First-principles data

[r2SCAN-D4//PBE0-D3(BJ)] gas-phase reaction NbF5 + H2 → NbHF4 + HF (remark: not checked against measurements): reaction enthalpy at 298 K = 168.7 kJ/mol
[ωB97M-V//PBE0-D3(BJ)] the gas-phase reaction SiMe3(OEt) + HF → SiMe2F(OEt) + CH4: reaction enthalpy at 298 K = -160.2 kJ/mol, reaction free energy at 298 K and 1 bar = -161 kJ/mol, reaction free energy at 500 K and 1 bar = -160 kJ/mol, reaction free energy at 700 K and 1 bar = -159 kJ/mol
[ωB97M-V//PBE0-D3(BJ)] the gas-phase reaction SiH3(SMe) → SiH2 + MeSH (remark: not checked against measurements): reaction enthalpy at 298 K = 272.7 kJ/mol, reaction free energy at 298 K and 1 bar = 228 kJ/mol, reaction free energy at 500 K and 1 bar = 197 kJ/mol, reaction free energy at 700 K and 1 bar = 167 kJ/mol
[PBE0-D3(BJ)//ωB97X-D3(BJ)] gas-phase reaction MoH2Cp2 + Si(OH)2(OSiH3)2 → MoH(OSi(OH)(OSiH3)2)Cp2 + H2, second reactant: a molecular model of a geminal silanol; surface modeled: silica (remark: not checked against measurements): enthalpy of reaction at 298 K = -5.7 kJ/mol
[r2SCAN-D4//PBE0-D3(BJ)] gas-phase reaction La(tBu)3 → LaH(tBu)2 + Me2C=CH2 (remark: not checked against measurements): reaction enthalpy at 298 K = 104.2 kJ/mol
[ωB97M(2)//PBE0-D3(BJ)] gas-phase reaction Ru(allyl)2(cod) + NH3 → Ru(allyl)(NH2)(cod) + propene, cod: 1,5-cyclooctadiene (remark: not checked against measurements): reaction enthalpy at 298 K = 107.1 kJ/mol
[r2SCAN-D4//ωB97X-D3(BJ)] the gas-phase oxidative addition Ni(CO)3 + H2O → NiH(OH)(CO)3 (remark: the same calculation in ωB97M-V missed its lab check on transition metals' reaction enthalpies): enthalpy of reaction at 298 K = 124.7 kJ/mol
[PW6B95-D3(BJ)//ωB97X-D3(BJ)] the gas-phase oxidative addition RhCp + CH3OH → RhH(CH3O)Cp (remark: the same calculation in ωB97M-V missed its lab check on transition metals' reaction enthalpies): enthalpy of reaction at 298 K = -99.6 kJ/mol
[PBE0-D3(BJ)] gas-phase reaction BiH2(NiPr2) → BiH2(NHiPr) + propene (remark: not checked against measurements): reaction enthalpy at 298 K = 70.6 kJ/mol, entropy change of the reaction at 298 K and 1 bar = 189 J/(mol K)
[CCSD(T)//PBE0-D3(BJ)] gas-phase reaction cyclo[C(C(CH3)2)CHCHC(CH2)CHCH] → cyclo[C(C(CH2)(CH3))CHCHC(CH2)CHCH] + H: reaction enthalpy at 298 K = 289.1 kJ/mol
[ωB97M-V//ωB97X-D3(BJ)] the gas-phase oxidative addition Ir(MeCp) + HCl → IrH(MeCp)Cl (remark: this method missed its lab check on transition metals' reaction enthalpies; strong spin-orbit coupling is left out): enthalpy of reaction at 298 K = -342.8 kJ/mol, reaction Gibbs free energy (T = 100 °C, p = 1 bar) = -283.2 kJ/mol, reaction Gibbs free energy (T = 200 °C, p = 1 bar) = -266.9 kJ/mol, reaction Gibbs free energy (T = 300 °C, p = 1 bar) = -250.5 kJ/mol, reaction Gibbs free energy (T = 400 °C, p = 1 bar) = -234.3 kJ/mol
[optB88-vdW//PBE0-D3(BJ)] gas-phase reaction Hacac → CH3C(OH)CHCO + CH3, Hacac: acetylacetone (enol): reaction enthalpy at 298 K = 359.6 kJ/mol
[r2SCAN-D4//PBE0-D3(BJ)] the gas-phase reaction Mo((CH3)3CN)2Cl2 → Mo(CH3C(CH3)N)((CH3)3CN)Cl2 + CH3 (remark: not checked against measurements): reaction enthalpy at 298 K = 232.9 kJ/mol
[PW6B95-D3(BJ)//ωB97X-D3(BJ)] the gas-phase reaction Mo(cyclo[CH2CHCHCHCHCHCH])(CO)2 + C6H5OH → MoH(cyclo[CH2CHCHCHCHCHCH])(OC6H5)(CO)2, second reactant: a molecular model of a phenolic hydroxyl; surface modeled: an oxidised carbon mask, or a resist (remark: not checked against measurements; a species has a lower, rearranged form): enthalpy of reaction at 298 K = -54.6 kJ/mol
[PBE0-D3(BJ)//ωB97X-D3(BJ)] gas-phase protolysis MoH2Cp2 + HCOOH → MoH(HCOO)Cp2 + H2 (remark: the same calculation in ωB97M-V missed its lab check on transition metals' reaction enthalpies): enthalpy of reaction at 298 K = -7.0 kJ/mol
[CCSD(T)//PBE0-D3(BJ)] gas-phase reaction cyclo[C(CHCH2)CHCHCHCHCH] → cyclo[C(CHCH)CHCHCHCHCH] + H (remark: not checked against measurements): reaction enthalpy at 298 K = 463.2 kJ/mol